Computed values

PhSH adsorbed on bare W(110), coverage 0.88 per nm², intact; r²SCAN+rVV10 (remark: at best metastable, as a reacted form is lower in r2SCAN+rVV10); shortest bond from adsorbate C to surface W: 2.18 Å; shortest bond from adsorbate S to surface W: 2.41 Å; largest change in C-C bond length on adsorption: 0.087 Å; largest change in S-H bond length on adsorption: 0.047 Å; largest change in C-H bond length on adsorption: 0.024 Å
outward diffusion of N at the ferromagnetic Co(0001) surface, 2.1 at./nm² of N, subsurface-to-surface migration between the most stable sites, starting depth up to 2.15 Å; RPBE on rescaled rev-vdW-DF2 geometries; overall barrier (without zero-point energy): 0.38 eV